## Ca₃Y₂S₆ (C2/m), neutral sulfur vacancy (V_S)
DFT-r2SCAN results
ΔM_tot per vacancy: 0.00 μB

## LiAg₂VS₄ (I-4), neutral silver vacancy (Vac_Ag)
r2SCAN+rVV10 results
ΔM_tot per vacancy: 0.00 μB

## BaZn₃Al₂ (Pnma), neutral zinc vacancy (V_Zn)
DFT-r2SCAN results
ΔM_tot per vacancy: 0.00 μB

## Mn2TiN3 (P4/mmm), neutral N vacancy
DFT-r2SCAN results
ΔM_tot per vacancy: 0.32 μB

## AlCr2N3 (P-3m1), neutral N vacancy
r2SCAN+rVV10 results
ΔM_tot per vacancy: 1 μB

## Ba₃MgTiWO₉ (P6₃mc), neutral oxygen vacancy (V_O)
DFT-r2SCAN results
ΔM_tot per vacancy: 0.00 μB

## KCuS (Pnma), neutral copper vacancy (V_Cu)
DFT-r2SCAN results
ΔM_tot per vacancy: 0.62 μB

## Ba3GaN3 (C2/m), neutral N vacancy
DFT-r2SCAN results
ΔM_tot per vacancy: 0.00 μB